Calculated properties

- gaseous CF3CH2CH3, name: 1,1,1-trifluoropropane: G0W0@ωB97X-D3(BJ)//ωB97X-D3(BJ) (remark: not checked against measurements) IE of occupied level 12, numbered from the top with degenerate levels merged 20.1 eV, IE of occupied level 13, numbered from the top with degenerate levels merged 21.7 eV, IE of occupied level 14, numbered from the top with degenerate levels merged 23.5 eV, IE of occupied level 15, numbered from the top with degenerate levels merged 26.2 eV, IE of occupied level 16, numbered from the top with degenerate levels merged 38.1 eV, IE of occupied level 17, numbered from the top with degenerate levels merged 40.7 eV